Computed values

- bare W(110) plus 7.1 Cl/nm², one impact of a neutral 25 eV Ar atom, incident along the normal, aimed at a point 0.1 Å from the highest atom, which is Cl, on a line that passes 0.08 Å from Cl 1.9 Å above the top and 1.30 Å from W 0.1 Å below the top, slab at 0 K: r2SCAN molecular dynamics (remark: not checked against measurements; one trajectory, not a mean) E_kin(reflected Ar) 1.68 eV, fraction of incident energy retained by the reflected Ar 6.7 %, Ar reflection angle (from the surface normal) 39 °, lab-frame scattering angle of reflected Ar w.r.t. its incident direction 141 °
- β-phase Si3N4(0001) functionalized with 6.0 NH2 nm⁻² and 6.0 NH nm⁻², one impact of a neutral 25 eV Ar atom, incident along the normal, on a line that passes 1.55 Å from H 0.1 Å above the top and 0.40 Å from H 0.8 Å below the top, slab at 0 K: r2SCAN molecular dynamics (remark: not checked against measurements; one trajectory, not a mean) E_kin(reflected Ar) 4.64 eV, fraction of incident energy retained by the reflected Ar 18.6 %, Ar reflection angle (from the surface normal) 15 °, lab-frame scattering angle of reflected Ar w.r.t. its incident direction 165 °